Computed values

clean surface of amorphous HfO2, ligand transfer O* + COCl2 → O-COCl* + Cl*, which hands Cl to a top Hf atom (originally bonded to 5 O), 1.19 nm² slab cell by r2SCAN+rVV10 (remark: one patch of a glass that a learned potential made) -> Cl-Hf distance of the newly formed bond in the product 2.38 Å, C-O distance of the newly formed bond in the product 1.29 Å